## amorphous InGaZnO_x (In/Ga/Zn molar ratio 10/1/1), O atom (bonded to 3 In; 3.80 Å from the defect) at an O vacancy (charge 0; the missing O was bonded to 4 In; nearest metals In at 1.9 Å, In at 2.1 Å, In at 2.3 Å, In at 2.3 Å and In at 3.4 Å)
HSE06 on r2SCAN geometries results
remark: such values missed their lab check; a learned potential made the glass
quadrupole coupling C_Q of ¹⁷O: 4.23 MHz